Computed values

Crystal, Method, Remark, Result
LaZn (110) on top of CdF2 (110), r²SCAN+rVV10, this method failed a lab check: work of separation, work of separation 2.31 J/m²
Cu (111) on top of TaN (11-20) [P-6m2], r²SCAN+rVV10, -, work of separation 3.05 J/m²; shortest distance across 2.02 Å; contact potential 0.303 eV